| formula | symmetry | theory | remark | result |
|---|---|---|---|---|
| TiMo3 | Fm-3m, no. 225 | r²SCAN | metallic, and in good metals electrons carry most of the heat | electronic thermal conductivity κ_e at 300 K estimated using the Wiedemann-Franz law 85 W/(m K); B/G ratio 3.35; longitudinal speed of sound 5.99 km s⁻¹; transverse wave speed c_T 2.77 km s⁻¹; Debye-averaged speed of sound 3.12 km s⁻¹; Debye temperature 372 K; minimum lattice contribution to the thermal conductivity 1.0 W/(m K) |
| SrAuZn | Pnma, no. 62 | r²SCAN | - | absorption cross section per particle volume (C_abs/V) for a small sphere immersed in water, 400 to 700 nm 21 μm²/μm³; absorption cross section per particle volume (C_abs/V) for a small sphere immersed in water, 700 to 1350 nm 7.7 μm²/μm³ |
| K2PbBr4 | Cmmm, no. 65 | r²SCAN+rVV10 shifted to the HSE06 gap | - | refractive index in the long-wavelength limit 1.80; optical dielectric constant 3.23; n at 589 nm 1.85; optical birefringence (λ → ∞) 0.044; birefringence at 589 nm 0.052; ν_d 20 |
| In3ThI7 | Cm, no. 8 | r²SCAN+rVV10 | - | V_zz at the Th nucleus 7.38 ×10²¹ V/m²; η_Q(Th) 0.49; magnitude of C_Q(Th) 555 MHz; highest Th NQR frequency 160 MHz |
| Ba2InMoO6 | R-3m, no. 166 | r²SCAN+U | - | volume 14.9 Å3/atom |
| GdRhIn2 | Cmcm | r²SCAN | - | worst-axis resistivity scaling figure of merit ρ_0 × λ 17.2 ×10⁻¹⁶ Ω m²; transport spin polarisation -1 % |
| Cs3Zn(NO3)I4 | Pnma, no. 62 | r²SCAN+rVV10 | - | CBM effective mass 17.00 m0 |
| CuMn2(PO4)3 | P-1 | r²SCAN+U | - | calculated E_g^dir 1.33 eV |
| MnPt12In3 | P4/mmm | r²SCAN | - | worst-axis resistivity scaling figure of merit ρ_0 × λ 16.3 ×10⁻¹⁶ Ω m²; transport spin polarisation 3 % |
| LaIr2SnGe | P4/nmm, no. 129 | r²SCAN | - | bandwidth of hyperbolic dispersion 0.00 eV; absorptive part ε_2 of the interband dielectric function averaged from 800 to 2500 nm 34 |
| RbOsTeO6 | P312 | r²SCAN | - | V_zz at the Rb nucleus -6.72 ×10²¹ V/m²; η_Q(Rb) 0.01; magnitude of C_Q(Rb) 21.7 MHz; highest Rb NQR frequency 10.9 MHz; V_zz at the Te nucleus 5.92 ×10²¹ V/m²; η_Q(Te) 0.25 |
| TaPtCuZn | F-43m | r²SCAN | - | real relative permittivity (n² − k²) at 633 nm 10; imaginary permittivity ε″ at 633 nm 25 |